Computed values

formula	space group	case	theory	remark	result	experiment
NiAs-type IrSn	-	-	OFR2	-	DOS near E_F (about ±0.4 eV) 0.426 states/eV per atom	-
yttrium nickel palladium silicide (Y₄Ni₃PdSi₂)	Cm, no. 8	-	LDA	-	DOS near E_F (about ±0.4 eV) 0.704 states/eV per atom	-
copper gallium tin selenide (CuGaSnSe₄)	I4̄, no. 82	point defect Cu(Ga)×, calculated in a cell of 35 atoms	vdW-DF3-opt1	-	theoretical largest energy gap near the Fermi level 0.276 eV; theoretical HOMO-LUMO gap 0.000 eV	undoped CuGaSnSe4 (tetragonal): band gap 1.42 eV
Mg-Sc-Pt compound MgSc₂Pt₂	P4/mbm, no. 127	point defect V(Pt)×, calculated in a cell of 30 atoms	optPBE-vdW	-	DOS near E_F (about ±0.4 eV) 0.770 states/eV per atom	-
FeSb₂O₆	P4₂/mnm, no. 136	(100) face, t_film = 4.7 Å	PBEsol+DMFT	-	theoretical band gap E_g 0.00 eV	-
Ca4PBr5	C2/m	Ge substituting for P, 1 in 4	BLYP+D3	-	total spin magnetic moment of the cell 1 μ_B; largest single-site spin moment (m_max) 0.445 μ_B	-
Mg-Zr-Au compound MgZr₂Au₃	-	(101) slab, thickness ≈ 12 Å, indexed as {301} in the underlying tetragonal cell	HISS	-	DOS near E_F (about ±0.2 eV) 0.615 states/eV per atom	-
Ca4Sn2N	-	(001) film, about 7 Å thick (on the ordered crystal's own axes), with Mg for the outermost Ca	r²SCAN	-	DOS near E_F (about ±0.2 eV) 0.302 states/eV per atom	-
cubic antiperovskite Ca₃GeO	-	-	BEEF-vdW	-	theoretical HOMO-LUMO gap 0.055 eV	-
strontium indium gallium sulfide (Sr₂In₃GaS₈)	P222, no. 16	-	HSE	-	ρ_calc 3.889 g/cm³; nearest-neighbor distance averaged over all atoms 2.509 Å; unit-cell edge length a 6.362 Å; unit-cell edge length b 7.489 Å; c 7.580 Å; In–neighbour distance averaged over the 4 closest atoms 2.468 Å	-
Y2HfP3	P-3m1	neutral He interstitial, 24-atom cell, from the pure elements	HSE	doubtful: it includes the strain energy of another functional's geometry	ΔE_f 2.28 eV	-
yttrium platinum nickel germanide (Y₂Pt₃NiGe₄)	C222, no. 21	point defect Ga(Ge) (site 2 of 3), 1 of 12 replaced	r²SCAN	-	DOS near E_F (about ±0.4 eV) 0.502 states/eV per atom	-
Zr4SnC2As	Amm2	-	vdW-DF2	-	theoretical band gap E_g 0.00 eV	-
tantalum molybdenum carbide (TaMo₂C₂)	P4/mbm, no. 127	-	rev-vdW-DF2	-	DOS near E_F (about ±0.4 eV) 0.576 states/eV per atom	-
ScSeS	C2/m, no. 12	-	HSE	-	formation energy from the elements -1.69 eV/atom	-
Sc₈As₃PSe₄	R3̄m, no. 166	-	r²SCAN	-	ρ_calc 4.764 g/cm³; nearest-neighbor distance averaged over all atoms 2.683 Å; unit-cell edge length a 7.689 Å; c 19.02 Å; As–neighbour distance averaged over the 6 closest atoms 2.678 Å; P–neighbour distance averaged over the 6 closest atoms 2.627 Å	-
Hg (quicksilver)	P6₃/mmc, no. 194	(0001) face, t_film = 13.3 Å	GGA-PBEsol	-	nearest-neighbor distance averaged over all atoms 3.185 Å; height difference between the highest and lowest nuclei in the film 10.74 Å; minimum atomic pair distance r_min 3.185 Å	-
Co-Pt compound Co₃Pt	I4/mmm, no. 139	(100) face, t_film = 9.0 Å	r²SCAN	doubtful: it includes the strain energy of another functional's geometry	surface energy 2.23 J m-2	-
Ti-Fe-Pt compound TiFePt₂	-	(100) slab, thickness ≈ 8 Å, indexed as {110} in the underlying tetragonal cell	r²SCAN	doubtful	DOS near E_F (about ±0.2 eV) 0.690 states/eV per atom; spin polarization near the Fermi level -52.67 %; largest single-site spin moment (m_max) 3.241 μ_B	-
Sc₃Sb₂S	P3̄m1, no. 164	-	PET-OMAD-S (machine-learned potential)	-	volume 21.8 Å³/atom	-
LuVO3	Pnma	(001) surface, 10.3 Å film	rMS-RPBEl	-	magnetic moment per atom 0.40 μB per atom	-
SrAu6Ge	R-3m	(10-10) surface, 9.9 Å film	HISS	-	electron work function 4.30 eV	-
PbSn4Se5	C2/m	-	r²SCAN	-	unit-cell edge length a 14.19 Å; unit-cell edge length b 4.277 Å; c 10.48 Å; ρ_calc 6.459 g/cm³; nearest-neighbor distance averaged over all atoms 3.001 Å; interaxial angle β in the conventional cell 119.5 °	-
Hf-Ta-Pt compound Hf₂TaPt₉	P4/mmm, no. 123	point defect Zr(Hf), 1 of 4 replaced	r²SCAN	-	unit-cell edge length a 3.993 Å; c 12.02 Å; mean dopant-site bond length (CN = 12) 2.841 Å; change in average atomic volume 0.189 %	-
lanthanum palladium germanide (La₂PdGe₂)	C2/m, no. 12	-	rev-vdW-DF2	-	DOS near E_F (about ±0.2 eV) 0.626 states/eV per atom	-
hafnium titanium indium nitride (Hf₂TiInN)	P4/mmm, no. 123	point defect Mo(Ti), 1 of 6 replaced	r²SCAN	-	unit-cell edge length a 4.515 Å; c 4.076 Å; mean dopant-site bond length (CN = 2) 2.161 Å; change in average atomic volume 0.008 %	-
palladium mercury arsenide (Pd₅HgAs)	P4/mmm, no. 123	point defect Cu(Pd) (12-fold site), 1 of 20 replaced	optB88-vdW	doubtful: it includes the strain energy of another functional's geometry	substitutional energy 0.22 eV	-
ordered PdIn₀.₇₅Al₀.₂₅	R3, no. 146	point defect Pd(Al)×, calculated in a cell of 32 atoms	r²SCAN	-	DOS near E_F (about ±0.4 eV) 0.368 states/eV per atom	-
Hf-Ni-Au compound HfNi₄Au	F4̄3m, no. 216	point defect Pd(Ni), 1 of 16 replaced	r²SCAN	-	unit-cell edge length a 6.790 Å; mean dopant-site bond length (CN = 6) 2.466 Å; change in average atomic volume 1.798 %	-
ZnGeS₃	R3̄, no. 148	-	r2SCAN+D3(BJ)	-	formation energy from the elements -0.50 eV/atom	-
YbPdZn	Pnma	(001) surface, 11.7 Å film	N12	doubtful	DOS near E_F (about ±0.2 eV) 0.401 states/eV per atom	-
Ti2AlC	R-3m	neutral Al vacancy, 28-atom cell, from the pure elements	r2SCAN+D3(BJ)-ATM	-	ΔE_f 2.45 eV	-